Calculated properties

complexation of aqueous [B(OH)3] by C6H6O2 to form [B(C6H5O2)(OH)2] with loss of H2O, ligand, in any protonation state: catecholate
functional: ωB97M-V/C-PCM//B3LYP-D4 with no outer waters
remark: not checked against measurements, and ωB97M-V/SMD's mean absolute error on binding constants is 8.1 log units
decadic logarithm of Keq at 25 °C: -4.2

second transition state in the aqueous cleavage of the Si-Si bond of Si(OH)3-SiH3 (a cluster model of silicon) by HF2⁻ with NH4⁺, 3 further explicit waters, etchant at 1 mol/L, its parts already together, associative path; at this point: Si-Si breaks
functional: B3LYP-D4/C-PCM
Si–Si_LG distance (LG: leaving group): 3.231 Å
magnitude of the imaginary vibrational frequency: 103 cm^-1

gas-phase reaction Hf(NMe2) → Hf + NMe2
functional: a collision-limit estimate on PBE0-D3(BJ)
remark: not checked against measurements; spin-orbit coupling is treated only roughly
log10(k∞,max/s⁻¹) at 200 °C: -20.6
log10(k∞,max/s⁻¹) at 300 °C: -14.1
log10(k∞,max/s⁻¹) at 400 °C: -9.6

a-InGaZnO (In:Ga:Zn = 2:1:2), O atom (bonded to 1 In and 3 Zn; 2.92 Å from the defect) at an O vacancy (charge 0; the missing O was bonded to 1 In, 1 Ga and 1 Zn; nearest metals Zn at 1.7 Å, In at 1.8 Å, Ga at 2.4 Å, Zn at 2.9 Å and In at 3.2 Å)
functional: DFT (r2SCAN)
remark: such values missed their lab check; a learned potential made the glass
electric quadrupole coupling constant C_Q of the O-17 nucleus: -2.41 MHz
EFG asymmetry parameter η: 0.54

an O vacancy holding one H in amorphous Ga-Zn oxide (Ga:Zn = 1:2), charge +1, with H bonded to Ga at 1.62 Å, Zn at 1.73 Å, and 2.72 Å from the nearest O
functional: DFT (r2SCAN)
remark: a learned potential made the glass; this method's wavenumbers just missed their lab check
harmonic ν_max of H: 1725 cm^-1
QB(H): -0.43 e

reaction Sc(C2H5)Cp2* + H* → ScCp2* + C2H6* on Al/Sc-terminated Al3Sc(111)
functional: r²SCAN+rVV10//rev-vdW-DF2
remark: this method puts whole depositions too far uphill
ΔEr (each adsorbed species calculated separately): -0.55 eV

theta-alumina, vacant Al site, charge +1, spin 1, on the Al site with 4 O at a mean 1.77 Å, about C1 symmetry, nucleus: O with 4 Al at 1.81 to 2.03 Å, 2.65 Å from the atom with the most spin
functional: r²SCAN on HSE06 geometries
remark: the state is in doubt; in a test radical the isotropic part was over 25% off the all-electron value
isotropic ¹⁷O hyperfine constant A_iso: -3.95 MHz
¹⁷O anisotropic HFCC A_aniso (A∥ = A_iso + 2A_aniso): -3.04 MHz

Au adatom on free-standing O-doped 1H-MoTe2 monolayer (one upper-face Te replaced by O)
functional: rev-vdW-DF2 on r²SCAN+rVV10 geometries
remark: the same calculation in r2SCAN+rVV10 missed its lab check; a site away from the opening is lower
Eb at the lowest-energy site, relative to the free atom (positive = bound): 1.25 eV
energy at the global minimum site vs. adatom on the pristine sheet: 0.01 eV